DFT results

Formula; Space group; Case; Method; Remark; Result
Ag₈Rh₇SbS₁₆; Cm; -; r²SCANh; -; "density ρ 5.81 g/cm³; E_compound − E_competing phases 39 meV per atom"
AgScSe₂; P3̄m1; -; DD-RSH-CAM with spin-orbit coupling; -; calculated Eg 1.5 eV
GeSi3; P-4m2; interstitial C; r2SCAN; -; "binding energy of a single interstitial C atom -3.28 eV; excess volume of the cell with one added C atom over the pristine cell 8.8 Å^3; difference in total cell magnetic moment (with minus without one interstitial C atom) 0.00 Bohr magnetons"
BaSrZnWO₆; F4̄3m; -; HSE06 (on a learned potential's structures, which DFT didn't relax again where its forces were small, with any size correction from that potential's own relaxations, and in HSE06's lattice); here with no correction for the supercell's size; HSE06 migration barrier of interstitial H along the lowest-energy path 0.686 eV
LaAsS; Pnma; -; r²SCAN+rVV10; -; ΔEf -1.9 eV per atom
FeTe2; Pa-3; (100) surface, slab: large; r2SCAN; -; r²SCAN ΔE_ads(O) 1.23 eV
Ga3AlP4; P-43m; -; r2SCAN; -; r2SCAN-calculated ε_inf 8.84
TlBi₂O₆(103) slab; P4₂/mnm; -; r2SCAN; -; surface energy σ 0.9 J/m^2
Ti₃SiN; Cmcm; dilute In solute; r2SCAN; -; "enthalpy of dissolution per In atom 0.05 eV; heat of solution of indium at its solubility limit 0.61 eV; relaxation volume of the In solute 8.6 Å^3"
Bi₄Si₅O₁₄(AsO₄); Pm; -; HSE06; -; "calculated smallest direct gap 3.18 eV; density ρ 5.55 g/cm³; E_compound − E_competing phases 73 meV per atom"
Y₂PbO; I4̄2d; -; r2SCAN; -; ΔEf -1.8 eV per atom
LiGe₂N₃; Cmc2₁; -; HSE06+D3; -; ΔEf -0.5 eV per atom
V₃GeN; Cmcm; -; PBEsol; -; ΔEf -0.8 eV per atom
Na₃Sr₃GaSb₄; P6₃mc; -; HSE06; -; ΔEf -0.8 eV per atom
YSc₂SbTe₃(001) slab; P2₁/m; -; r2SCAN; on (001), O next to Sc and Y, H to Te; DFT-r2SCAN energy of side-by-side H₂O dissociation products -1.14 eV
Pd2Cu2H; P4/mmm; -; r2SCAN; with most of the surface rearranged; "crystal elongation from the Wulff construction 1.06; Wulff shape flatness 1; fractional area of the dominant set of symmetry-equivalent faces on the Wulff polyhedron 46 %; area-averaged γ of the equilibrium crystal shape (ECS) 1.35 J/m^2; formation energy of a 5 nm nanoparticle 0.027 eV per atom; sphericity Ψ of the equilibrium particle shape 0.95"